First-principles data

La4PtAl (P2_1/m) | r²SCAN | spectral reflectance R(λ) at 450 nm 57 % | spectral reflectance R(λ) at 550 nm 65 % | spectral reflectance R(λ) at 633 nm 65 % | spectral reflectance R(λ) at 650 nm 65 %
Sb3O2S2 (C2/m) | r²SCAN+rVV10 | spectral reflectance R(λ) at 450 nm 40 % | spectral reflectance R(λ) at 550 nm 30 % | spectral reflectance R(λ) at 633 nm 29 % | spectral reflectance R(λ) at 650 nm 29 %
EuPt2H6 (P4/mmm) | r²SCAN | spectral reflectance R(λ) at 450 nm 60 % | spectral reflectance R(λ) at 550 nm 83 % | spectral reflectance R(λ) at 633 nm 86 % | spectral reflectance R(λ) at 650 nm 86 %
Ba2NiRh3Sn4 (P-4m2) | r²SCAN | spectral reflectance R(λ) at 450 nm 44 % | spectral reflectance R(λ) at 550 nm 55 % | spectral reflectance R(λ) at 633 nm 58 % | spectral reflectance R(λ) at 650 nm 59 %
NbRuAs (P-62m) | r²SCAN | spectral reflectance R(λ) at 450 nm 54 % | spectral reflectance R(λ) at 550 nm 57 % | spectral reflectance R(λ) at 633 nm 58 % | spectral reflectance R(λ) at 650 nm 57 %
Ti4Sn2BN (P-3m1) | r²SCAN | spectral reflectance R(λ) at 450 nm 52 % | spectral reflectance R(λ) at 550 nm 55 % | spectral reflectance R(λ) at 633 nm 53 % | spectral reflectance R(λ) at 650 nm 53 %
Mo3PdN (Pm-3m) | r²SCAN | spectral reflectance R(λ) at 450 nm 65 % | spectral reflectance R(λ) at 550 nm 60 % | spectral reflectance R(λ) at 633 nm 56 % | spectral reflectance R(λ) at 650 nm 57 %
Cu2Au4Zn (I4/mmm) | r²SCAN | spectral reflectance R(λ) at 450 nm 59 % | spectral reflectance R(λ) at 550 nm 68 % | spectral reflectance R(λ) at 633 nm 77 % | spectral reflectance R(λ) at 650 nm 79 %
La10Bi3Te3 (P-62m) | r²SCAN+rVV10 | spectral reflectance R(λ) at 450 nm 35 % | spectral reflectance R(λ) at 550 nm 28 % | spectral reflectance R(λ) at 633 nm 40 % | spectral reflectance R(λ) at 650 nm 42 %
YIrZn (Pnma) | r²SCAN | spectral reflectance R(λ) at 450 nm 56 % | spectral reflectance R(λ) at 550 nm 57 % | spectral reflectance R(λ) at 633 nm 57 % | spectral reflectance R(λ) at 650 nm 56 %
LaIrGaN (P4/nmm) | r²SCAN | spectral reflectance R(λ) at 450 nm 36 % | spectral reflectance R(λ) at 550 nm 31 % | spectral reflectance R(λ) at 633 nm 23 % | spectral reflectance R(λ) at 650 nm 21 %
Sr3Au2Ge4 (C2/m) | r²SCAN | spectral reflectance R(λ) at 450 nm 42 % | spectral reflectance R(λ) at 550 nm 44 % | spectral reflectance R(λ) at 633 nm 42 % | spectral reflectance R(λ) at 650 nm 42 %